Computed values

* amorphous-phase InGaZnO$_4$, Zn atom (bonded to 5 O; 2.46 Å from the defect) at interstitial H (charge -1; as a hydroxyl; nearest metals Zn at 2.5 Å, Ga at 2.7 Å, Zn at 2.7 Å, In at 2.8 Å and Zn at 2.8 Å): r2SCAN (remark: such values missed their lab check; a learned potential made the glass; metals trap two of the electrons, and in HSE06 such forms are almost never as stable as charge +1; includes a lasting rearrangement of the glass) ⁶⁷Zn NMR quadrupolar coupling parameter C_Q -8.6 MHz, quadrupolar asymmetry parameter η$_Q$ 0.66
* amorphous SiO$_2$ with 4.1 OH groups/nm², C atom (in a molecule with no bond to the surface; bonded to 3 H and N; one of 8 alike) of intact adsorbed Mo(NMe2)4, adsorbed at a surface density of 0.69 × 10¹⁴ per cm²: HSE06 ΔSCF on r²SCAN+rVV10 geometries (remark: its lab check passed, but had no case like this; one small patch, and a learned potential made the glass; the surface is metastable, as it has a lower form; at best metastable, as a reacted form is lower) C 1s BE (vs. E$_{vac}$ of the adsorbate-free surface, one-point calibration to experiment) 290.93 eV